Crystal & Case & Theory & Remark & Segregation energy relative to a substitutional site in bulk Mo (negative = favorable segregation) [eV] \\
\hline
Zr at the Σ5 (001) twist boundary in body-centred cubic Mo & solute on the Mo site 1.7 Å away from the interface plane, boundary area of 0.99 nm² per solute atom & r2SCAN & this method missed its lab check & -0.37 \\
cobalt at the coincidence-lattice interface between the (110) face of Mo and the (001) face of TiN & substitutional at the most loosely packed Mo site, 0.84 nm² per solute, 12:10 supercell matching, rotation 26.2°, in-plane strain in TiN of -1.9% and -4.1% & r2SCAN & not checked against measurements; an idealized interface, with no sites tried inside the TiN & -0.20 \\
Sn at the coincidence interface of Mo(110) with Ru(0001) & substituting on the most compressed Mo site, one solute atom per 1.05 nm², matched at 15:16 surface cells, rotated by 24.7°, Ru strained by 3% and 0.9% & r2SCAN & not checked against measurements; an idealized interface, with no sites tried inside the Ru & -0.30 \\